Calculated properties

HfZrO4 (Pc), defect pair of an Al substitutional on Hf and a W substitutional on Hf, atomically ordered alloy
functional: DFT-HSE06
remark: some electrons of Al_Hf–W_Hf(-4) may be the host's own; Al_Hf–W_Hf(-4) may not be converged
trap level E_t − E_v (−2/−4): 5.15 eV
trap depth E_c − E_t (−2/−4): 0.43 eV